Task: estimate the PBE result for WMoO6 (P4mm).
Answer: cell parameter a 5.331 Å and c lattice constant 4.066 Å